Bi3SCl7 in P3m1, No. 156
functional: r2SCAN+rVV10
energy offset between the first and second valence bands: 0.04 eV

IrPS in P213
functional: r²SCAN
energy offset between the first and second valence bands: 0.00 eV

Al3Ru in P42/mnm, No. 136
functional: r²SCAN
energy offset between the first and second valence bands: 0.00 eV

ordered AgI0.25Br0.75 in I-42m, No. 121
functional: r2SCAN+rVV10
energy offset between the first and second valence bands: 0.00 eV

silver thioarsenate (Ag3AsS4) in I-42m, No. 121
functional: r²SCAN
energy offset between the first and second valence bands: 0.00 eV

Re3Cs3S4I4 in Fm-3m, No. 225
functional: r2SCAN+rVV10
energy offset between the first and second valence bands: 0.00 eV

C21H13CdNO4 in P-1, No. 2
functional: r2SCAN+rVV10
energy offset between the first and second valence bands: 0.00 eV

BaPrAgSe2S in Cmcm
functional: r2SCAN+rVV10
energy offset between the first and second valence bands: 0.00 eV

AuNa3O2 in P42/mnm, No. 136
functional: r²SCAN
energy offset between the first and second valence bands: 0.00 eV

KYBeF6 in P21/m
functional: r²SCAN
energy offset between the first and second valence bands: 0.06 eV

SrPaNbO6 in P-31c
functional: r²SCAN
energy offset between the first and second valence bands: 0.01 eV

SnZnF4 in P-1, No. 2
functional: r²SCAN
energy offset between the first and second valence bands: 1.14 eV